First-principles data

Compound & Symmetry & System & Functional & Remark & ω$_{max}$(Γ) [cm-1] \\
\hline
HfTi$_{2}$S$_{6}$ & R$\bar{3}$, rhombohedral & - & HSE06+D3 & without LO-TO splitting & 380 \\
Fr$_{2}$TlGaCl$_{6}$ & Fm$\bar{3}$m, cubic & same cell size and shape as Fr$_{2}$TlInCl$_{6}$ & PBEsol+SOC & without LO-TO splitting & 261 \\
Ca2AsPS6 & R3 & +0.5% biaxial strain in the (0001) plane & r2SCAN+D3(BJ) & without LO-TO splitting & 571 \\
HfSc2Au & P4/mmm & - & PBEsol & without LO-TO splitting & 202 \\
Ru2AlSi2 & P-3m1 & on the lattice of Co2AlSi2 & PBEsol & without LO-TO splitting & 546 \\
SrRhGa & P4/nmm, tetragonal & +1.5% equibiaxial strain in (001), other strain components zero & MACE-MPA-0 (machine-learned potential) & without LO-TO splitting & 203 \\
TiTa$_{2}$Mo & P4/mmm, tetragonal & - & N12 & without LO-TO splitting & 271 \\
CdBeZn$_{2}$S$_{4}$ & P3m1, trigonal & [1$\bar{1}$00]–[0001] shear strain: +6.75% & PBEsol & without LO-TO splitting & 583 \\
Sc2CdGa3 & P3m1 & - & PBEsol & without LO-TO splitting & 242 \\
CaCdF$_{4}$ & I4$_{1}$/amd, tetragonal & same cell size and shape as CaZnF$_{4}$ & r2SCAN & without LO-TO splitting & 423 \\
CaAgSeCl & R$\bar{3}$m, rhombohedral & - & LDA & without LO-TO splitting & 255 \\
Ta$_{2}$MoSe$_{4}$Te$_{2}$ & P3m1, trigonal & -1.2% [11$\bar{2}$0] uniaxial strain & r2SCAN+rVV10 & without LO-TO splitting & 294 \\
WRh$_{2}$Al & P4/mmm, tetragonal & - & r2SCAN & without LO-TO splitting & 348 \\
GaPOS$_{3}$ & P1, triclinic & - & SevenNet-0 (machine-learned potential) & without LO-TO splitting & 875 \\
PtCu$_{2}$ & C2/m, monoclinic & - & SevenNet-0 (machine-learned potential) & without LO-TO splitting & 216 \\
AgTl$_{2}$GaF$_{6}$ & P$\bar{3}$m1, trigonal & - & PBEsol & without LO-TO splitting & 486 \\